amorphous Al2O3 surface with an OH density of 7.2 nm⁻², reaction [C2H3O2]* + MoO2(acac)2 → acac* + [C2H3O2]MoO2(acac)* (MoO2(acac)2 = bis(acetylacetonato)dioxomolybdenum) at a full inhibitor layer of acetic acid (bound by AcOH + OH* → C2H3O2* + H2O; 5.4 per nm²), surface cell area 1.11 nm², p = 10 Pa by transition-state theory on r2SCAN+rVV10 (remark: not checked against measurements; a higher saddle may lie on the way; crowded by its periodic images; from a constrained structure, not a true saddle; one patch of a glass that a learned potential made; the reference layer relaxed to a lower form; the slab has a lower form; with estimated vibrations) -> log10 of the prefactor of the reaction from the adsorbed state in s⁻¹ (250 °C) 10.2, log10 of the rate constant of the reaction from the adsorbed state in s⁻¹ (250 °C) -16.1
TiN (100), bare, reaction [C4H9S]* + GaMe3 → Me* + [C4H9S]GaMe2 (GaMe3 = trimethylgallium) at a full inhibitor layer of butanethiol (bound by BuSH → C4H9S* + ½ H2; 5.6 per nm²), less one molecule per cell,, cell footprint 1.78 nm² by r2SCAN+rVV10 (remark: not checked against measurements; in the adsorbed product the ligand only bridges to the surface; the reference layer relaxed to a lower form) -> reaction energy (from the separated reactants to the adsorbed products) 0.12 eV
wurtzite CoO(0001) with 5.7 bridging OH per nm² (a model of cobalt's native oxide), HfCl4 adsorbed on a full inhibitor layer of butylphosphonic acid (bound by BuPO3H2 → PC4H10O3* + H*; 2.8 per nm²), less one molecule per cell,, 1.40 nm² cell by HSE06-D3(BJ)//r2SCAN+rVV10 (remark: not checked against measurements; includes a rearrangement of the surface) -> molecular adsorption energy (negative if bound) -3.27 eV
clean W(110) surface, reaction MoCp2H2 → C10H11Mo* + H* (by C-H scission; MoCp2H2 = bis(cyclopentadienyl)dihydridomolybdenum) at a full inhibitor layer of butanethiol (bound by BuSH → C4H9S* + ½ H2; 6.1 per nm²), less one molecule per cell,, cell footprint 1.48 nm² by r2SCAN+rVV10 (remark: an unconfirmed saddle; the inhibitors move aside, over an unknown barrier; the reference layer relaxed to a lower form) -> Bader charge of the reacting C atom at the transition state -0.48 e, Bader charge of the reacting H atom at the transition state -0.07 e